Simulation summary

At the PBEsol level, Cd1 Mg1 S1 Se1 (P3m1, trigonal) shows a mean atomic volume of 25 Å³ per atom. At the Stillinger-Weber (force field) level, Cd2 Hg1 S5 Zn2 (R3m, rhombohedral) shows a mean atomic volume of 23 Å³ per atom. According to MS2, Br1 Cs2 I1 (P4/mmm, tetragonal) has a mean atomic volume of 45 Å³ per atom. According to PET-OMat-S (machine-learned potential), C1 Ge2 Si1 (P3m1, trigonal) has a mean atomic volume of 17 Å³ per atom.